Relaxed structures from a DFT study of Sb substituting for Si at the coincidence interface of Si-terminated NiSi2(111) with Si-terminated 3C-SiC(111)

They can include metastable forms and reference structures, such as a clean host or a free molecule. Learned potentials proposed many of the starting structures, and made any amorphous part.

A periodic cell (C52Ni36SbSi123), relaxed in r2SCAN with the first 53 atoms held:
212
Lattice="11.424 0 0 -5.712 9.8935 0 0 0 22.908" pbc="T T T"
Ni 3.898 2.085 0.01
Ni 7.672 2.325 0.01
Ni 5.577 5.473 0.01
Ni 0.246 2.235 0.47
Ni -3.891 8.561 0.47
Ni 3.656 8.981 0.47
Ni -1.801 5.4 0.63
Ni 1.938 5.625 0.63
Ni -0.126 8.751 0.63
Si 2.005 0.93 0.915
Si 9.618 1.262 0.915
Si 5.524 7.69 0.915
Si 5.745 1.11 0.989
Si 3.809 4.361 0.989
Si 7.593 4.412 0.989
Si 0.129 4.414 1.189
Si -1.945 7.572 1.189
Si 1.827 7.79 1.189
Si -5.708 9.89 19.834
Si 3.042 0.821 20.099
Si 6.178 1.5 20.095
Si 9.194 2.215 20.099
Si 0.776 2.957 20.073
Si 3.931 3.791 20.095
Si 7.038 4.592 20.095
Si -1.379 5.365 20.126
Si 1.758 6.009 20.126
Si 4.911 6.846 20.099
Si -3.531 7.741 20.073
Si -0.368 8.403 20.126
Si 2.766 9.079 20.073
C 9.785 0.465 20.57
C 1.231 1.185 20.57
C 6.131 8.233 20.57
C 4.431 2.074 20.747
C 7.415 2.792 20.747
C -1.005 3.548 20.674
C 2.133 4.172 20.678
C 5.301 5.017 20.747
C -3.157 5.958 20.678
C 0.004 6.592 20.711
C 3.144 7.24 20.674
C -2.128 8.987 20.674
C 1.035 9.646 20.678
Si -5.708 9.89 22.236
Si 5.716 3.294 22.285
Si -1.512 3.404 22.504
Si 1.989 3.573 22.499
Si -3.604 6.383 22.499
Si 3.522 6.873 22.504
Si -1.999 9.499 22.504
Si 1.626 9.821 22.499
Si 0.004 6.592 22.613
Si 3.865 2.177 2.421
Si 7.671 2.224 2.428
Si 5.719 5.483 2.424
Si 0.096 2.213 2.683
Si -3.782 8.752 2.692
Si 3.834 8.829 2.688
Si -1.823 5.474 2.819
Si 1.952 5.536 2.815
Si 0.009 8.774 2.818
Ni 5.779 1.143 3.332
Ni 3.878 4.346 3.338
Ni 7.617 4.388 3.338
Ni 2.032 1.108 3.351
Ni 9.552 1.185 3.359
Ni 5.713 7.606 3.374
Ni 1.945 7.73 3.55
Ni 0.082 4.384 3.553
Ni -1.884 7.667 3.558
Si 7.685 0.055 4.15
Si 5.762 3.3 4.096
Si -5.65 9.886 4.061
Si -1.854 3.324 4.201
Si 1.988 3.282 4.206
Si -3.785 6.559 4.215
Si 3.834 6.566 4.192
Si -1.839 9.891 4.154
Si 0.05 6.589 4.303
Si 2.005 1.123 5.711
Si 5.795 1.116 5.67
Si 9.635 1.13 5.715
Si 3.898 4.406 5.679
Si 7.708 4.378 5.682
Si 5.772 7.64 5.719
Si 0.105 4.394 5.84
Si -1.852 7.669 5.847
Si 1.995 7.728 5.828
Ni -5.598 9.867 6.335
Ni 5.804 3.308 6.389
Ni -1.805 9.878 6.431
Ni 7.713 0.046 6.452
Ni -1.78 3.333 6.536
Ni 2.01 3.368 6.547
Ni 3.843 6.593 6.533
Ni -3.692 6.509 6.569
Ni 0.081 6.586 6.63
Si 3.922 2.233 7.138
Si 7.708 2.238 7.142
Si 5.765 5.476 7.176
Si 0.171 8.806 7.247
Si 0.132 2.104 7.316
Si -3.878 8.695 7.332
Si 3.95 8.868 7.291
Si 1.982 5.53 7.442
Si -1.785 5.48 7.468
Si 5.809 3.298 8.742
Si 7.735 0.099 8.815
Si -1.666 3.296 8.878
Si 2.053 3.395 8.897
Si 3.851 6.687 8.872
Sb -1.947 9.751 8.905
Si -3.701 6.458 8.954
Si 0.12 6.614 8.978
Ni 7.746 2.319 9.346
Ni 3.942 2.241 9.387
Ni 5.709 5.447 9.38
Ni 0.25 2.153 9.616
Ni 0.191 8.835 9.57
Ni 3.9 8.925 9.58
Ni -1.669 5.38 9.9
Ni 2.023 5.656 9.88
Ni -3.755 8.409 10.105
Si 5.931 1.253 10.261
Si 9.53 1.353 10.321
Si 3.935 4.337 10.302
Si 7.598 4.385 10.287
Si 5.586 7.44 10.404
Si 2.05 7.934 10.427
Si -5.599 9.855 10.368
Si 2.191 1.172 10.455
Si 0.284 4.272 10.467
Si -1.641 7.563 10.546
Si -1.372 5.323 12.431
Si 1.783 6.054 12.451
Si -3.526 7.715 12.52
Si -0.535 8.335 12.55
Si 6.099 1.482 12.593
Si 9.201 2.169 12.584
Si 0.786 3.134 12.599
Si 3.95 3.855 12.606
Si 7.066 4.551 12.581
Si 4.906 6.891 12.63
Si 2.577 9.001 12.591
Si 11.39 0.004 12.687
Si 2.981 0.836 12.654
C -3.085 5.888 13.135
C 0 6.557 13.103
C 9.597 0.412 13.223
C 1.229 1.346 13.246
C 4.357 2.062 13.188
C 7.448 2.738 13.168
C -0.986 3.539 13.169
C 2.182 4.32 13.195
C 5.313 5.087 13.189
C 3.106 7.28 13.196
C -2.235 8.961 13.214
C 0.823 9.585 13.165
C 6.18 8.154 13.277
Si -0.006 6.575 15.031
Si 9.62 0.461 15.099
Si 1.272 1.308 15.114
Si 4.371 2.043 15.097
Si 7.453 2.767 15.079
Si -0.939 3.553 15.06
Si 2.177 4.319 15.089
Si 5.288 5.079 15.095
Si -3.077 5.861 15.053
Si 3.077 7.314 15.081
Si 6.167 8.126 15.126
Si -2.21 8.912 15.087
Si 0.85 9.608 15.078
C 4.824 0.263 15.7
C 7.875 0.984 15.694
C -0.506 1.784 15.661
C 2.612 2.555 15.707
C 5.705 3.296 15.696
C 8.753 4.069 15.679
C 0.404 4.811 15.676
C 3.516 5.562 15.704
C 6.606 6.348 15.704
C -1.752 7.12 15.666
C 1.311 7.831 15.674
C 4.381 8.584 15.677
C -3.95 9.421 15.682
Si -0.492 1.779 17.535
Si 4.396 8.587 17.543
Si -3.942 9.418 17.546
Si 4.829 0.26 17.597
Si 7.894 0.982 17.588
Si 2.608 2.552 17.595
Si 5.709 3.295 17.598
Si 8.768 4.059 17.584
Si 0.404 4.815 17.585
Si 3.519 5.569 17.598
Si 6.614 6.351 17.592
Si -1.748 7.122 17.581
Si 1.322 7.834 17.585
C 11.413 0 18.013
C 3.076 0.798 18.195
C 6.143 1.515 18.206
C 9.18 2.269 18.186
C 0.817 3.033 18.173
C 3.95 3.806 18.207
C 7.03 4.565 18.206
C -1.348 5.342 18.21
C 1.749 6.053 18.212
C 4.86 6.822 18.193
C -3.496 7.66 18.173
C -0.417 8.379 18.212
C 2.659 9.084 18.175

A periodic cell (C52Ni36SbSi123), relaxed in r2SCAN with the first 53 atoms held:
212
Lattice="11.424 0 0 -5.712 9.8935 0 0 0 22.908" pbc="T T T"
Ni 3.898 2.085 0.01
Ni 7.672 2.325 0.01
Ni 5.577 5.473 0.01
Ni 0.246 2.235 0.47
Ni -3.891 8.561 0.47
Ni 3.656 8.981 0.47
Ni -1.801 5.4 0.63
Ni 1.938 5.625 0.63
Ni -0.126 8.751 0.63
Si 2.005 0.93 0.915
Si 9.618 1.262 0.915
Si 5.524 7.69 0.915
Si 5.745 1.11 0.989
Si 3.809 4.361 0.989
Si 7.593 4.412 0.989
Si 0.129 4.414 1.189
Si -1.945 7.572 1.189
Si 1.827 7.79 1.189
Si -5.708 9.89 19.834
Si 3.042 0.821 20.099
Si 6.178 1.5 20.095
Si 9.194 2.215 20.099
Si 0.776 2.957 20.073
Si 3.931 3.791 20.095
Si 7.038 4.592 20.095
Si -1.379 5.365 20.126
Si 1.758 6.009 20.126
Si 4.911 6.846 20.099
Si -3.531 7.741 20.073
Si -0.368 8.403 20.126
Si 2.766 9.079 20.073
C 9.785 0.465 20.57
C 1.231 1.185 20.57
C 6.131 8.233 20.57
C 4.431 2.074 20.747
C 7.415 2.792 20.747
C -1.005 3.548 20.674
C 2.133 4.172 20.678
C 5.301 5.017 20.747
C -3.157 5.958 20.678
C 0.004 6.592 20.711
C 3.144 7.24 20.674
C -2.128 8.987 20.674
C 1.035 9.646 20.678
Si -5.708 9.89 22.236
Si 5.716 3.294 22.285
Si -1.512 3.404 22.504
Si 1.989 3.573 22.499
Si -3.604 6.383 22.499
Si 3.522 6.873 22.504
Si -1.999 9.499 22.504
Si 1.626 9.821 22.499
Si 0.004 6.592 22.613
Si 3.828 2.172 2.425
Si 7.631 2.221 2.425
Si 5.687 5.491 2.424
Si 0.046 2.201 2.693
Si -3.822 8.751 2.693
Si 3.785 8.825 2.693
Si -1.86 5.473 2.818
Si 1.904 5.538 2.818
Si -0.034 8.764 2.819
Ni 5.733 1.13 3.326
Ni 3.833 4.357 3.326
Ni 7.577 4.39 3.326
Ni 1.999 1.097 3.381
Ni 9.474 1.174 3.381
Ni 5.67 7.609 3.381
Ni 0.038 4.385 3.562
Ni -1.926 7.664 3.561
Ni 1.896 7.724 3.563
Si 5.714 3.291 4.043
Si 5.714 9.888 4.053
Si 7.607 0.033 4.206
Si -1.903 3.322 4.2
Si 1.946 3.283 4.206
Si 3.786 6.574 4.2
Si 7.59 6.56 4.205
Si -1.875 9.875 4.201
Si 0.002 6.59 4.325
Si 1.917 1.099 5.73
Si 5.691 1.089 5.668
Si 9.518 1.104 5.731
Si 3.817 4.421 5.668
Si 7.642 4.379 5.668
Si 5.714 7.684 5.73
Si 0.036 4.391 5.852
Si -1.916 7.668 5.852
Si 1.896 7.721 5.854
Ni 5.718 3.297 6.291
Ni -5.708 9.891 6.322
Ni -1.855 3.328 6.536
Ni 3.763 6.615 6.536
Ni -1.892 9.837 6.536
Ni 1.947 3.37 6.552
Ni -3.755 6.524 6.552
Ni 1.824 9.886 6.553
Ni 0.006 6.593 6.664
Si 3.78 2.142 7.127
Si 7.683 2.193 7.126
Si 5.689 5.548 7.125
Si 0.059 2.113 7.326
Si -3.904 8.785 7.326
Si 3.855 8.88 7.327
Si 1.91 5.532 7.449
Si -1.864 5.472 7.451
Si -0.032 8.771 7.451
Sb 5.716 3.295 8.732
Si 7.518 0.018 8.905
Si -1.754 3.281 8.877
Si 1.976 3.372 8.903
Si 7.654 6.494 8.904
Si 3.751 6.727 8.878
Si -1.985 9.771 8.878
Si 0.005 6.593 9.015
Ni 3.794 2.103 9.398
Ni 7.709 2.228 9.397
Ni 5.645 5.555 9.395
Ni 0.179 2.187 9.636
Ni -3.899 8.643 9.636
Ni 3.728 8.947 9.639
Ni -1.76 5.373 9.876
Ni 1.943 5.67 9.872
Ni -0.17 8.731 9.877
Si 5.75 1.09 10.335
Si 3.79 4.367 10.334
Si 7.609 4.427 10.334
Si -5.709 9.889 10.325
Si 2.157 0.993 10.351
Si 9.487 1.363 10.351
Si 5.501 7.527 10.351
Si 0.21 4.296 10.476
Si -2.088 7.562 10.476
Si 1.886 7.916 10.477
Si -1.346 5.307 12.438
Si 1.794 6.067 12.438
Si -0.432 8.405 12.438
Si 2.992 0.822 12.599
Si 6.117 1.489 12.613
Si 9.221 2.171 12.6
Si 0.795 3.129 12.59
Si 3.953 3.851 12.613
Si 7.081 4.544 12.613
Si 4.938 6.891 12.6
Si -3.39 7.641 12.591
Si 2.611 9.008 12.589
Si -5.707 9.89 12.659
C 0.005 6.593 13.052
C 9.639 0.407 13.221
C 1.256 1.342 13.221
C 4.361 2.059 13.179
C 7.465 2.738 13.179
C -0.965 3.533 13.183
C 2.184 4.327 13.189
C 5.325 5.087 13.179
C -3.047 5.839 13.19
C 3.141 7.282 13.184
C 6.257 8.135 13.221
C -2.16 8.962 13.183
C 0.879 9.613 13.189
Si 0.005 6.592 15.005
Si 9.65 0.459 15.096
Si 1.294 1.306 15.096
Si 4.379 2.041 15.091
Si 7.471 2.763 15.091
Si -0.919 3.55 15.068
Si 2.184 4.323 15.084
Si 5.3 5.08 15.091
Si -3.051 5.84 15.084
Si 3.101 7.313 15.068
Si 6.206 8.118 15.096
Si -2.168 8.914 15.068
Si 0.881 9.615 15.084
C 4.848 0.266 15.698
C 7.903 0.984 15.7
C -0.48 1.781 15.659
C 2.623 2.557 15.7
C 5.717 3.295 15.692
C 8.774 4.056 15.699
C 0.415 4.823 15.665
C 3.529 5.561 15.698
C 6.624 6.343 15.701
C -1.733 7.122 15.665
C 1.332 7.832 15.665
C 4.414 8.578 15.659
C -3.92 9.418 15.659
Si -0.476 1.777 17.534
Si 4.415 8.584 17.534
Si -3.926 9.416 17.533
Si 4.841 0.262 17.595
Si 7.91 0.981 17.591
Si 2.616 2.552 17.591
Si 5.716 3.295 17.596
Si 8.78 4.053 17.595
Si 0.413 4.82 17.579
Si 3.527 5.569 17.595
Si 6.623 6.351 17.591
Si -1.735 7.124 17.58
Si 1.334 7.832 17.579
C -5.708 9.89 18.008
C 3.086 0.798 18.19
C 6.154 1.515 18.205
C 9.193 2.265 18.19
C 0.825 3.036 18.169
C 3.956 3.805 18.205
C 7.038 4.563 18.205
C -1.34 5.344 18.21
C 1.757 6.053 18.21
C 4.869 6.821 18.19
C -3.486 7.66 18.169
C -0.405 8.38 18.21
C 2.673 9.082 18.169

A periodic cell (C52Ni36SbSi123), relaxed in r2SCAN with the first 53 atoms held:
212
Lattice="11.424 0 0 -5.712 9.8935 0 0 0 22.908" pbc="T T T"
Ni 3.898 2.085 0.01
Ni 7.672 2.325 0.01
Ni 5.577 5.473 0.01
Ni 0.246 2.235 0.47
Ni -3.891 8.561 0.47
Ni 3.656 8.981 0.47
Ni -1.801 5.4 0.63
Ni 1.938 5.625 0.63
Ni -0.126 8.751 0.63
Si 2.005 0.93 0.915
Si 9.618 1.262 0.915
Si 5.524 7.69 0.915
Si 5.745 1.11 0.989
Si 3.809 4.361 0.989
Si 7.593 4.412 0.989
Si 0.129 4.414 1.189
Si -1.945 7.572 1.189
Si 1.827 7.79 1.189
Si -5.708 9.89 19.834
Si 3.042 0.821 20.099
Si 6.178 1.5 20.095
Si 9.194 2.215 20.099
Si 0.776 2.957 20.073
Si 3.931 3.791 20.095
Si 7.038 4.592 20.095
Si -1.379 5.365 20.126
Si 1.758 6.009 20.126
Si 4.911 6.846 20.099
Si -3.531 7.741 20.073
Si -0.368 8.403 20.126
Si 2.766 9.079 20.073
C 9.785 0.465 20.57
C 1.231 1.185 20.57
C 6.131 8.233 20.57
C 4.431 2.074 20.747
C 7.415 2.792 20.747
C -1.005 3.548 20.674
C 2.133 4.172 20.678
C 5.301 5.017 20.747
C -3.157 5.958 20.678
C 0.004 6.592 20.711
C 3.144 7.24 20.674
C -2.128 8.987 20.674
C 1.035 9.646 20.678
Si -5.708 9.89 22.236
Si 5.716 3.294 22.285
Si -1.512 3.404 22.504
Si 1.989 3.573 22.499
Si -3.604 6.383 22.499
Si 3.522 6.873 22.504
Si -1.999 9.499 22.504
Si 1.626 9.821 22.499
Si 0.004 6.592 22.613
Si 3.829 2.211 2.424
Si 7.625 2.258 2.417
Si 5.679 5.529 2.434
Si 0.042 2.252 2.686
Si -3.837 8.805 2.687
Si 3.77 8.882 2.68
Si -1.871 5.51 2.817
Si 1.904 5.58 2.818
Si -0.039 8.819 2.811
Ni 5.738 1.188 3.326
Ni 9.48 1.223 3.34
Ni 3.831 4.399 3.346
Ni 7.569 4.421 3.337
Ni 1.983 1.155 3.362
Ni 5.634 7.685 3.361
Ni -1.939 7.713 3.536
Ni 1.898 7.78 3.541
Ni 0.033 4.425 3.558
Si -0.007 0.068 4.07
Si 5.704 3.338 4.102
Si 7.548 6.622 4.126
Si 3.825 0.047 4.152
Si 7.623 0.096 4.167
Si 1.937 3.335 4.224
Si -1.903 3.355 4.191
Si 3.777 6.627 4.205
Si 0.002 6.642 4.27
Si 1.916 1.22 5.728
Si 5.701 1.19 5.661
Si 9.507 1.2 5.702
Si 7.616 4.45 5.672
Si 3.814 4.486 5.69
Si 5.661 7.79 5.714
Si 0.031 4.451 5.846
Si -1.944 7.761 5.809
Si 1.898 7.806 5.822
Ni 0.001 0.133 6.348
Ni 5.707 3.374 6.401
Ni 7.566 6.646 6.412
Ni 3.809 0.064 6.45
Ni 7.575 0.098 6.479
Ni -1.864 3.381 6.519
Ni 3.748 6.695 6.548
Ni 1.942 3.447 6.584
Ni 0.003 6.671 6.569
Si 7.615 2.305 7.146
Si 5.668 5.561 7.141
Si 3.83 2.262 7.169
Si -1.952 5.59 7.222
Si -3.892 8.881 7.241
Si -0.011 8.884 7.287
Si 3.86 8.97 7.309
Si 0.066 2.236 7.453
Si 1.887 5.612 7.452
Si 5.718 3.385 8.748
Si 7.469 6.625 8.743
Si 3.759 0.082 8.757
Si 7.6 0.17 8.827
Si -1.783 3.386 8.868
Si -0.002 6.682 8.884
Si 3.703 6.809 8.898
Si 1.981 3.473 8.953
Ni 7.642 2.381 9.345
Ni 3.881 2.252 9.379
Ni 5.564 5.545 9.354
Ni -2.001 5.539 9.451
Ni -3.951 8.829 9.497
Ni -0.014 8.94 9.56
Ni 3.779 9.05 9.6
Ni 0.218 2.432 9.919
Ni 1.875 5.744 9.911
Si 5.803 1.29 10.238
Si 7.465 4.504 10.222
Si 9.444 1.472 10.344
Si 3.834 4.402 10.284
Si 5.528 7.586 10.307
Si 0.007 0.116 10.355
Si 2.196 1.13 10.355
Si 1.902 8.034 10.414
Si -0.102 4.639 10.467
Sb -2.03 7.719 10.536
Si 1.789 6.036 12.412
Si 0.792 2.986 12.516
Si 2.991 0.802 12.621
Si 6.109 1.479 12.576
Si 9.213 2.149 12.61
Si 3.95 3.837 12.569
Si 7.096 4.525 12.565
Si -1.22 5.229 12.562
Si 4.938 6.874 12.57
Si -0.455 8.359 12.633
Si 2.603 8.993 12.567
Si -3.434 7.605 12.744
Si 5.715 9.865 12.674
C 2.154 4.27 13.128
C 0.041 6.576 13.149
C 9.63 0.383 13.225
C 4.362 2.043 13.173
C 7.462 2.725 13.169
C -0.929 3.457 13.218
C 5.335 5.071 13.156
C -3 5.791 13.183
C 3.133 7.261 13.156
C 0.866 9.603 13.189
C 1.266 1.274 13.267
C 6.233 8.105 13.251
C -2.182 8.938 13.266
Si 2.174 4.287 15.048
Si 9.647 0.438 15.098
Si 1.297 1.272 15.122
Si 4.381 2.03 15.086
Si 7.468 2.751 15.081
Si -0.902 3.506 15.089
Si 5.302 5.06 15.069
Si -3.035 5.805 15.096
Si 0.024 6.573 15.065
Si 3.099 7.294 15.052
Si 6.194 8.096 15.125
Si -2.178 8.9 15.134
Si 0.879 9.608 15.097
C 4.848 0.258 15.714
C 7.902 0.974 15.7
C -0.477 1.746 15.68
C 2.624 2.536 15.698
C 5.718 3.282 15.687
C 8.784 4.028 15.702
C 0.422 4.794 15.678
C 3.523 5.536 15.671
C 6.63 6.318 15.697
C -1.729 7.099 15.691
C 1.341 7.826 15.681
C 4.406 8.557 15.665
C -3.93 9.391 15.695
Si -0.476 1.759 17.545
Si 4.41 8.57 17.538
Si 4.843 0.257 17.607
Si 7.909 0.974 17.593
Si 2.618 2.543 17.59
Si 5.716 3.287 17.593
Si 8.783 4.038 17.599
Si 0.42 4.803 17.587
Si 3.525 5.554 17.58
Si 6.624 6.335 17.592
Si -1.734 7.109 17.597
Si 1.341 7.827 17.59
Si -3.931 9.402 17.556
C 5.711 9.875 18.016
C 3.085 0.789 18.194
C 6.155 1.51 18.207
C 9.194 2.254 18.194
C 0.827 3.022 18.173
C 3.957 3.797 18.202
C 7.04 4.552 18.205
C -1.336 5.33 18.215
C 1.76 6.044 18.209
C 4.867 6.807 18.184
C -3.487 7.646 18.177
C -0.404 8.373 18.214
C 2.674 9.077 18.175

A slab (C52Ni36SbSi123, net moment 1.9 μB), relaxed in r2SCAN with the first 53 atoms held:
212
Lattice="11.424 0 0 -5.712 9.8935 0 0 0 33.66" pbc="T T F"
Si -5.708 9.89 13.763
Si 3.042 0.821 14.028
Si 6.178 1.5 14.024
Si 9.194 2.215 14.028
Si 0.776 2.957 14.002
Si 3.931 3.791 14.024
Si 7.038 4.592 14.024
Si 4.911 6.846 14.028
Si -3.531 7.741 14.002
Si 2.766 9.078 14.002
Si -1.379 5.365 14.056
Si 1.758 6.009 14.056
Si -0.368 8.403 14.056
C 9.785 0.465 14.499
C 1.231 1.185 14.499
C 6.131 8.232 14.499
C -1.005 3.548 14.603
C 2.133 4.172 14.607
C -3.157 5.958 14.607
C 0.004 6.592 14.64
C 3.144 7.24 14.603
C -2.128 8.987 14.603
C 1.035 9.646 14.607
C 4.431 2.074 14.676
C 7.415 2.792 14.676
C 5.301 5.017 14.676
Si 5.716 3.294 16.214
Si -5.708 9.89 16.165
Si -1.512 3.404 16.433
Si 1.989 3.573 16.428
Si -3.604 6.382 16.428
Si 3.522 6.873 16.433
Si -1.999 9.499 16.433
Si 1.626 9.821 16.428
Si 0.004 6.592 16.542
Ni 3.898 2.085 16.847
Ni 7.672 2.324 16.847
Ni 5.577 5.473 16.847
Ni 0.246 2.234 17.307
Ni -3.891 8.561 17.307
Ni 3.656 8.981 17.307
Ni -1.802 5.4 17.468
Ni 1.938 5.625 17.468
Ni -0.126 8.751 17.468
Si 2.005 0.93 17.752
Si 5.745 1.109 17.826
Si 9.618 1.262 17.752
Si 3.809 4.361 17.826
Si 7.593 4.412 17.826
Si 5.524 7.69 17.752
Si 0.129 4.414 18.026
Si -1.945 7.572 18.026
Si 1.827 7.79 18.026
Sb 4.853 0.263 4.405
Si 3.189 0.729 6.483
Si 6.078 1.442 6.502
Si 9.221 2.273 6.481
Si 0.896 3.052 6.475
Si 7.026 4.553 6.507
Si -1.319 5.341 6.476
Si 1.758 6.092 6.488
Si 4.838 6.838 6.508
Si -3.488 7.613 6.537
Si -0.454 8.471 6.481
Si 2.617 9.128 6.54
Si -5.699 9.886 6.481
Si 3.96 3.782 6.559
C 1.367 1.26 7.004
C 7.439 2.75 7.04
C -0.007 6.637 7.026
C 9.672 0.498 7.067
C -0.879 3.554 7.051
C 2.196 4.319 7.094
C 5.277 5.065 7.107
C -3.073 5.823 7.09
C 3.076 7.347 7.084
C 6.163 8.112 7.073
C 4.394 2.038 7.198
C -2.194 8.861 7.172
C 0.896 9.627 7.193
Si 1.338 1.27 8.946
Si 9.668 0.496 8.971
Si 7.461 2.768 8.983
Si -0.882 3.555 8.957
Si 2.192 4.316 9
Si 5.282 5.069 9.013
Si -3.066 5.83 8.998
Si -0.002 6.609 8.972
Si 3.074 7.34 8.988
Si 6.165 8.115 8.978
Si -2.188 8.869 9.03
Si 4.393 2.035 9.059
Si 0.892 9.624 9.053
C -0.439 1.782 9.536
C 4.84 0.247 9.649
C 7.919 1.004 9.617
C 2.623 2.544 9.617
C 5.723 3.297 9.634
C 8.786 4.047 9.588
C 0.426 4.828 9.589
C 3.518 5.574 9.614
C 6.607 6.343 9.606
C -1.745 7.097 9.622
C 1.324 7.84 9.626
C 4.396 8.602 9.561
C -3.939 9.396 9.571
Si -0.459 1.778 11.432
Si 4.408 8.595 11.445
Si 4.838 0.254 11.533
Si 7.92 0.991 11.511
Si 2.611 2.546 11.511
Si 5.723 3.297 11.527
Si 8.786 4.048 11.504
Si 0.417 4.819 11.507
Si 3.523 5.573 11.516
Si 6.617 6.353 11.506
Si -1.742 7.113 11.522
Si 1.333 7.834 11.525
Si -3.938 9.412 11.45
C 0 0 11.932
C 3.079 0.792 12.117
C 6.157 1.513 12.134
C 9.208 2.267 12.107
C 0.828 3.035 12.095
C 3.954 3.805 12.128
C 7.045 4.566 12.128
C -1.338 5.336 12.141
C 1.757 6.053 12.145
C 4.864 6.827 12.11
C -3.494 7.658 12.098
C 2.673 9.088 12.099
C -0.41 8.374 12.151
Si 3.837 2.17 19.268
Si 7.633 2.229 19.27
Si 5.684 5.488 19.272
Si 0.054 2.203 19.525
Si -3.818 8.746 19.529
Si 3.783 8.83 19.529
Si -1.875 5.471 19.663
Si 1.921 5.53 19.663
Si -0.029 8.785 19.666
Ni 1.984 1.082 20.193
Ni 5.745 1.16 20.195
Ni 9.502 1.175 20.193
Ni 3.851 4.339 20.185
Ni 7.554 4.39 20.186
Ni 5.663 7.636 20.205
Ni 0.036 4.371 20.381
Ni -1.935 7.676 20.397
Ni 1.913 7.731 20.396
Si 0.004 0 20.926
Si 3.842 0.013 21.033
Si 7.631 0.058 21.03
Si 1.954 3.262 21.027
Si 9.495 3.32 21.03
Si 3.809 6.556 21.043
Si 7.565 6.57 21.039
Si 5.716 3.3 21.051
Si 0.004 6.592 21.101
Si 1.95 1.105 22.55
Si 5.729 1.138 22.566
Si 9.504 1.129 22.55
Si 3.844 4.369 22.551
Si 7.585 4.386 22.552
Si 5.706 7.664 22.57
Si 0.016 4.389 22.658
Si -1.906 7.697 22.678
Si 1.916 7.711 22.678
Ni 0.007 0.008 23.247
Ni 3.835 0.017 23.346
Ni 7.623 0.03 23.349
Ni 1.937 3.292 23.35
Ni 9.502 3.317 23.347
Ni 5.718 3.307 23.391
Ni 0.008 6.593 23.399
Ni 3.815 6.561 23.366
Ni 7.602 6.572 23.369
Si 0.003 2.2 24.1
Si -3.797 8.808 24.114
Si 3.81 8.804 24.114
Si 3.836 2.191 24.181
Si 7.603 2.203 24.182
Si -1.909 5.499 24.168
Si 1.91 5.482 24.168
Si 5.711 5.475 24.208
Si 0.014 8.826 24.162
Si 0.005 -0.001 25.66
Si -1.904 3.312 25.718
Si 1.916 3.306 25.718
Si 3.819 6.581 25.739
Si 7.609 6.584 25.738
Si 3.856 0.034 25.786
Si 7.584 0.038 25.787
Si 5.717 3.27 25.807
Si 0.006 6.589 25.752
Ni 0.003 2.192 26.372
Ni 3.766 2.231 26.412
Ni 7.671 2.236 26.414
Ni -1.905 5.5 26.446
Ni 1.913 5.494 26.446
Ni 0.008 8.749 26.386
Ni -3.823 8.792 26.365
Ni 3.834 8.79 26.364
Ni 5.715 5.519 26.475
Si 1.925 1.092 27.109
Si 9.508 1.092 27.11
Si 0.002 4.383 27.101
Si -1.899 7.734 27.123
Si 1.91 7.73 27.122
Si 5.718 7.716 27.103
Si 3.827 4.375 27.175
Si 7.604 4.38 27.175
